OFR2 predicts that Al1 Mo1 Ni2 (P6$_{3}$/mmc) has a density of states within about 0.2 eV of the Fermi level of 0.925 states/eV per atom.
r2SCAN predicts that Ba1 Cu1 Ir1 Ni1 (R3m) has a volume of 21.0 Å³ per atom.
r2SCAN predicts that Co1 O1 Te1 (P4/nmm) has a net moment of 0.94 μB per atom.
rVV10 gives As2 Cl2 O6 Ti1 (P$\bar{3}$) a lowest optical phonon at the zone centre (negative if imaginary) of 70.31 cm⁻¹.
r2SCAN gives In4 N1 P1 Sb2 (I$\bar{4}$) a volume of 26.6 Å³ per atom.
LDA gives MgIn2Te4 (I4/m) a mean electron mass of 0.21 electron masses.
PBEsol gives C2 Hf3 Si2 V1 (P3m1) a density of states within about 0.2 eV of the Fermi level of 0.480 states/eV per atom, a spin polarisation near the Fermi level of 0.21 %, a shear modulus (Hill average) of 113.8 GPa, a Young's modulus (Hill average) of 282.0 GPa, an elastic constant C11 of 294.8 GPa and an elastic constant C12 of 103.1 GPa.
PET-MAD-S 1.6+D3(BJ) (machine-learned potential) gives Al1 As1 Ga1 P1 (R3m) (uniaxially strained by -2% along [0001]) (remark: without LO-TO splitting) a top optical phonon of 443 cm⁻¹.
rev-vdW-DF2 predicts that Au2 Sn2 Sr1 (I4/mmm) has an energy of formation of -0.46 eV per atom.
MS-B86bl predicts that C1 O1 Sc1 Y1 (P6$_{3}$mc) (lattice fixed to that of YAlCO) has a computed band gap of 1.85 eV.
rev-vdW-DF2 gives ordered Ba$_{0.5}$Sr$_{0.25}$Ca$_{0.25}$ (Cmm2) (remark: doubtful) a mean Fermi velocity of 2.217 10⁵ m/s.
LDA predicts that I-Cu2WS4 (I-42m) has a volume of 19.6 Å³ per atom.